| Formula | Symmetry | Functional | Result |
|---|---|---|---|
| C11H12N2OS | P-1 | r2SCAN+rVV10 | elastic stiffness constant C24 -0.2 GPa; elastic stiffness constant C25 -2.3 GPa; elastic stiffness constant C26 0.3 GPa; elastic stiffness constant C34 -1.5 GPa; elastic stiffness constant C35 8.4 GPa; elastic stiffness constant C36 0.8 GPa |
| Sr3Ce2PuAs6 | C2/m | r2SCAN+rVV10 | Pu-site μ_spin magnitude (incl. SOC) 4.13 μB |